Computed values

PBEsol run on SrSiSb [R3], pressure: 1 GPa finished: volume change = -2.273 %
rVV10 run on Ge2C3 [R3m], at 8 GPa finished: volume change = -6.945 %
PBEsol run on Hf5CuSn3 [P6_3/mcm], pressure: 8 GPa finished: volume change = -5.391 %
r²SCAN run on La2TiRuO6 [P4/mmm], pressure: 6 GPa finished: volume change = -2.747 %
r²SCAN run on Y3CF5 [P-62m], pressure: 2 GPa finished: volume change = -2.694 %
PBE run on Li2TaNbO6 [R-3], pressure: 9 GPa finished: volume change = -5.459 %
LDA run on RbGaCuAs2 [P-4m2], pressure: 6 GPa finished: volume change = -10.91 %
PBEsol run on In3Ga2P3As2 [R3m], pressure: 2 GPa finished: volume change = -2.778 %
PBEsol run on NaLiNb2O6 [R3], at 6 GPa finished: volume change = -4.708 %
PBEsol run on ScInN2 [R-3m], pressure: 6 GPa finished: volume change = -2.836 %
PBEsol run on Pb2GaTaN4 [P4mm], pressure: 6 GPa finished: volume change = -4.119 %
PBE run on Ni4GeSi [P-6m2], pressure: 3 GPa finished: volume change = -1.532 %
r²SCAN run on Pb2TiHfO6 [P4/mmm], at 8 GPa finished: volume change = -3.862 %
PBEsol run on HfSnO4 [R-3m], pressure: 15 GPa finished: volume change = -5.442 %
PBEsol run on In2GaAlSe6 [P-6m2], pressure: 0.5 GPa finished: volume change = -0.740 %
r²SCAN run on HfNb2N3 [P4/mmm], pressure: 4.5 GPa finished: volume change = -1.420 %